Simulation summary

Crystal; Theory; Clearing chemical potential [eV]; Average surface stress f [N/m]; Distance to the nearest phase boundary [eV]; Segregation energy E_seg [eV]
Sn in Si(001) exposed to F at Δμ_F = −0.19 eV; VASP (PBE); -0.626; 0.238; 0.11; -0.0948